Simulation summary

Within ωB97X-D3(BJ), the gas-phase conversion of Rh(acac)(cod) to RhH2(acac)(cod) via oxidative addition of H2 (acac: acetylacetonate, cod: 1,5-cyclooctadiene) is found to have a Hirshfeld charge on the Rh in the first reactant of 0.34 e, a H-H distance (reacting bond in the second reactant) of 0.76 Å and a H-H Mayer bond order (reacting bond in the second reactant) of 1.00. Within ωB97X-D3(BJ), the gas-phase oxidative addition RhH(CO)3 + H2O → RhH2(OH)(CO)3 is found to have a Hirshfeld charge on the Rh in the first reactant of 0.07 e, a O-H distance (reacting bond in the second reactant) of 0.96 Å, a O-H Mayer bond order (reacting bond in the second reactant) of 1.00 and a Hirshfeld charge on the O in the second reactant of -0.33 e. Rh(CH2CHCH2)(CO) + SiH4 → RhH(CH2CHCH2)(SiH3)(CO) (gas phase, oxidative addition) was studied in ωB97X-D3(BJ), where its Hirshfeld charge on the Rh in the first reactant equals 0.19 e, its Si-H distance (reacting bond in the second reactant) equals 1.48 Å, its Si-H Mayer bond order (reacting bond in the second reactant) equals 0.96 and its Hirshfeld charge on the Si in the second reactant equals 0.29 e. Within ωB97X-D3(BJ), the gas-phase oxidative addition Rh(Me-amd)(CO) + NH3 → RhH(Me-amd)(NH2)(CO) (Me-amd: N,N'-dimethylacetamidinate) is found to have a Hirshfeld charge on the Rh in the first reactant of 0.21 e, a N-H distance (reacting bond in the second reactant) of 1.01 Å, a N-H Mayer bond order (reacting bond in the second reactant) of 1.00 and a Hirshfeld charge on the N in the second reactant of -0.33 e. Within ωB97X-D3(BJ), the gas-phase oxidative addition RhCp + HI → RhHCpI is found to have a Hirshfeld charge on the Rh in the first reactant of 0.23 e, a I-H distance (reacting bond in the second reactant) of 1.61 Å, a I-H Mayer bond order (reacting bond in the second reactant) of 0.99 and a Hirshfeld charge on the I in the second reactant of -0.06 e.